* monoclinic SiSe2 [Cc]: PBEsol ⟨dNN⟩ (Se site, 2-fold coordination) 2.300 Å